SrAuCu$_{4}$ (P$\bar{6}$m2)
functional: r2SCAN meta-GGA
average volume per atom: 17.0 Å³/atom